Simulation summary

crystal	space group	case	theory	remark	result
F-precovered (9.6 atoms/nm²) Si termination of tetragonal WSi2(112) with one Cl adatom added	-	periodic surface cell of 1.24 square nanometres	r²SCAN+rVV10//rev-vdW-DF2	the same calculation in rev-vdW-DF2 missed its lab check on clean surfaces; the surface itself rearranges; the layer rearranges into a higher form than its reference, and a lower one may exist; may include a further rebuilding of the surface	adsorption energy E_ads (negative = bound) -3.33 eV; shift in adsorption energy vs. the clean surface (positive if weaker) 0.60 eV
Si	Fd-3m, #227	K interstitial at the 90° Shockley partial dislocation, Burgers vector 1/6⟨112⟩, line along ⟨110⟩, glide plane (111), core structure: glide set, with the single-period reconstruction, one defect per 15.4 Å of line	HSE06 on r²SCAN geometries	the same calculation in r2SCAN missed its lab check; the clean core has a lower form, which was corrected for	defect–dislocation binding energy for q = +1, positive for attraction 2.83 eV
gaseous Ni(CO)3(N2)	-	name: tricarbonyl(dinitrogen)nickel	binary-encounter-Bethe (BEB) theory on G0W0 levels//ωB97X-D3(BJ)	not checked against measurements	electron-impact ionisation rate coefficient for Maxwellian electrons at kT = 2 eV 4.4e-16 m³/s; electron-impact ionisation rate coefficient for Maxwellian electrons at kT = 3 eV 2.8e-15 m³/s; electron-impact ionisation rate coefficient for Maxwellian electrons at kT = 5 eV 1.6e-14 m³/s; electron-impact ionisation rate coefficient for Maxwellian electrons at kT = 10 eV 8.8e-14 m³/s
amorphous SiO2 surface with OH at an areal density of 4.1 nm⁻²	-	Zn atom (bonded to 3 O of the surface) of the adsorbed product of the step O-H* + O-ZnMe* → (O)2Zn* + CH4 (earlier: ZnMe2 binds at O-H and loses Me as CH4), coverage 0.69 × 10¹⁴ cm⁻²	r²SCAN+rVV10	one small patch, and a learned potential made the glass; the surface is metastable, as it has a lower form; the product may have lower forms	distance from Zn to the nearest surface O atom 1.80 angstrom; largest Zn(adsorbate)–O(surface) bond distance 2.25 angstrom; Δz above the uppermost heavy atom of the adsorbate-free surface -0.6 angstrom